{"formula": "RuCoTiSi6", "sg": "I4mm", "xc": "DFT (PBEsol)", "near-Fermi-level density of states (DOS, window half-width ≈ 0.2 eV) [states/eV per atom]": 0.442}
{"formula": "HfZr2TiO8", "sg": "Cm, No. 8", "case": "12 GPa", "xc": "DFT (PBE)", "largest Hf–ligand distance in the first coordination shell [Å]": 2.094, "relative volume variation [%]": -6.068}
{"formula": "Ag5CuSn2", "sg": "Pmm2, No. 25", "case": "uniaxial strain ε = +1.5% along [100]", "xc": "PBE+D3(BJ)", "computed band gap Eg [eV]": 0.00}
{"formula": "HfSnS4", "case": "sheet, uniaxial strain of +1.5% parallel to the shortest primitive vector", "xc": "DFT (PBEsol)", "lattice parameter a [Å]": 3.666, "lattice parameter b [Å]": 6.318, "mean nearest-neighbour (NN) spacing [Å]": 2.551, "height difference Δz between the highest and lowest atoms [Å]": 2.909, "shortest bond length from S to its first coordination sphere [Å]": 2.543, "largest S–ligand distance in the first coordination shell [Å]": 2.604}
{"formula": "InAlO3", "sg": "R32, No. 155", "xc": "DFT (PBE)", "ε(0)": 14.0}
{"formula": "tetratantalum hafnium pentacarbide", "sg": "C2/m, No. 12", "case": "uniaxial strain ε = -2.4% along [010]", "xc": "DFT (PBEsol)", "lattice parameter a [Å]": 10.57, "lattice parameter b [Å]": 3.085, "lattice parameter c [Å]": 7.801, "calculated density [g/cm^3]": 14.48, "mean nearest-neighbour (NN) spacing [Å]": 2.212, "shortest bond length from Hf to its first coordination sphere [Å]": 2.250}
{"formula": "InAl5P6", "sg": "Cm, No. 8", "case": "under uniaxial strain of -3% in the [010] direction, other dimensions fixed", "xc": "revPBE", "computed minimum direct energy gap [eV]": 2.036}
{"formula": "Ba2ZrSnO6", "sg": "Fm-3m", "case": "at 4 GPa", "xc": "rigid-ion Morse (force field)", "average volume per atom [Å3/atom]": 14.1}
{"formula": "ordered Ga0.75Al0.25N", "sg": "Cmmm, No. 65", "case": "using the Sc3AlN4 cell parameters", "xc": "PET-MAD-S 1.6 (machine-learned potential)", "remark": "without LO-TO splitting", "highest-frequency Γ mode without LO–TO splitting [cm^-1]": 571}
{"formula": "β-H2NiO2", "experiment": "bulk modulus 88 GPa", "xc": "rVV10", "bulk elastic modulus [GPa]": 67}
{"formula": "half-Heusler DyPtBi", "case": "-1.5% isotropic strain within the (001) plane", "xc": "DFT (r2SCAN)", "remark": "doubtful: the cells may be in different spin or electronic states, so their differences needn't come from the stated change", "near-Fermi-level density of states (DOS, window half-width ≈ 0.2 eV) [states/eV per atom]": 1.735, "average electron speed at the Fermi level [10⁵ m/s]": 0.878, "spin polarisation near the Fermi level [%]": -88.38, "largest atomic spin magnetic moment [μB]": 4.658}
{"formula": "Ge2BiSc3Te8", "sg": "Pm, No. 6", "xc": "PET-OMAD-S (machine-learned potential)", "formation energy from the elements [eV per atom]": -0.46}